When the reaction Ge-Se + HCl → Ge-Cl + H-Se of one molecule with one Ge-Se bond in a-GeSe (single typical site: bond length 2.4 Å, Ge under attack with 4 Se neighbors, departing Se with 2 Ge neighbors and a bond angle of 98°) is calculated with transition-state theory on r²SCAN+rVV10 (remark: not checked against measurements; a learned potential made the glass; the highest of 2 saddles; rough, as the saddle's unstable mode wasn't resolved; a higher saddle may lie on the way; no tunnelling or back reaction), the log10 of the prefactor in s⁻¹ (including the zero-point term, 25 °C) is 12.6, the log10 of the rate constant in s⁻¹ (once the molecule is beside the bond, 400 °C) is 6.8, the log10 of the rate per bond in s⁻¹ (in equilibrium with the gas at 1 bar, 400 °C) is -1.8, the log10 of the prefactor in s⁻¹ (including the zero-point term, 400 °C) is 12.6, the log10 of the rate constant in s⁻¹ (once the molecule is beside the bond, 900 °C) is 9.3 and the log10 of the rate per bond in s⁻¹ (in equilibrium with the gas at 1 bar, 900 °C) is 1.4.

We ran transition-state theory on r²SCAN+rVV10 on the reaction Si-O + H2 → Si-H + H-O of one molecule with one Si-O bond in compacted SiO2 glass (for cleavage of one 1.65 Å bond selected for a low transition-state energy, where the attacked Si has 4 O neighbors and the departing O has 2 Si neighbors, with an Si–O–Si angle of 124°) (remark: not checked against measurements; the glass is a bond-switching model; no tunnelling or back reaction) and found that its log10 of the prefactor in s⁻¹ (including the zero-point term, 25 °C) is 12.8, its log10 of the rate constant in s⁻¹ (once the molecule is beside the bond, 400 °C) is 1.6, its log10 of the rate per bond in s⁻¹ (in equilibrium with the gas at 1 bar, 400 °C) is -7.3, its log10 of the prefactor in s⁻¹ (including the zero-point term, 400 °C) is 12.5, its log10 of the rate constant in s⁻¹ (once the molecule is beside the bond, 900 °C) is 6.0 and its log10 of the rate per bond in s⁻¹ (in equilibrium with the gas at 1 bar, 900 °C) is -1.3.